DFT results

r²SCAN gives MoNiIr2 (space group I4/mmm) a reflectance at a wavelength of 450 nm of 67 %, a reflectance at a wavelength of 550 nm of 62 %, a reflectance at a wavelength of 633 nm of 60 % and a reflectance at a wavelength of 650 nm of 60 %. r²SCAN predicts that Pb2Nb2O3(SeO3)4 (space group C2/c) has a hole effective mass along the b axis of 2.7 m_e and a m_h* (2° from c) of 8.4 m_e. r²SCAN+rVV10 shifted to the HSE06 gap gives Rb2HgSnTe4 (space group I-42m) an ordinary refractive index at 589 nm of 3.37 and a real part of the refractive index for E ∥ c at 589 nm of 3.93. r²SCAN gives MgB2O4 (space group Pbcn) a valence-band separation E_v1 − E_v2 of 0.00 eV. r²SCAN gives Y3Ga4Al4 (space group Immm) a volume-normalised absorption cross-section of a small spherical particle in water over 400–700 nm of 11 μm²/μm³ and a volume-normalised absorption cross-section of a small spherical particle in water over 700–1350 nm of 4.9 μm²/μm³. r²SCAN predicts that V12Pt3Al (space group Pmmm) has a magnetic moment of 0.00 μ_B/atom. r²SCAN gives TiNbZn (space group Fmm2) an average Bader charge of Ti of 0.85 e, an average Bader charge of Nb of -0.12 e and an average Bader charge of Zn of -0.73 e. r²SCAN+rVV10 gives Cs2(SeH)I (space group P2_1/m) a ⟨V_Bader⟩(Cs) of 38.4 Å3, a ⟨V_Bader⟩(H) of 7.5 Å3, a ⟨V_Bader⟩(Se) of 41.7 Å3 and a ⟨V_Bader⟩(I) of 51.6 Å3.